Simulation summary

compound & space group & case & theory & result & observed \\
\hline
HfTi$_{2}$C$_{3}$ & P$\bar{3}$m1, #164 & - & AM05 & average volume per atom 11 Å³/atom & - \\
A15 trivanadium silicide & - & - & AM05 & density of electronic states g(E) within roughly 0.2 eV on either side of the Fermi level 1.474 states/eV per atom & - \\
hcp rhenium & P6$_{3}$/mmc, #194 & +1.5% biaxial strain in the (10-10) plane & DFT-r2SCAN & theoretical electronic band gap 0.0 eV & unstrained Re (P63/mmc): band gap = 0 eV (a metal, no gap) \\
TaTiSi & P3m1, #156 & - & DFT-PBEsol & in-plane ρλ product 8.047 10⁻¹⁶ Ω m²; ρλ figure of merit for c-axis transport 39.96 10⁻¹⁶ Ω m² & - \\